Simulation summary

Calculations on the (021) surface of NiSi2 (fluorite structure, unreconstructed, terrace ending in a whole Si-Ni-Si layer, vicinal to (111), third lowest-energy edge termination in PBEsol at midway chemical potentials, whose least coordinated atom is Si with 4 neighbours, stoichiometric) with r²SCAN+rVV10 on rescaled PBEsol geometries (remark: not checked against measurements) yield a surface energy of 1.83 J/m².

With r²SCAN+rVV10, we obtain for a free-standing (111) film of 5 cation layers cut from polar orthorhombic (Pca21) HfO2 (polar axis c, with 1 × (O replaced by N on the positive face and O replaced by F on the negative face) per 45 Å² cell) (remark: not checked against measurements) a surface energy (mean of both faces, relative to the crystal and free HF and NH3 and H2O at 0 K) of 1.79 J/m², an energy relative to the bulk monoclinic (P21/c) phase and free HF and NH3 and H2O at 0 K of 545.7 meV per cation, an energy of the crystal that it was cut from relative to the bulk monoclinic (P21/c) phase of 44.8 meV per cation, an energy change from the bare film (per pair of charges put on the faces, taking up HF and NH3 and giving off H2O, negative if favorable) of 0.133 eV, a vacuum level at the polarization's positive face minus that at its negative face of -0.38 eV and a change in ionisation energy from the bare film (from the bulk band edge, mean of both faces) of -0.32 eV.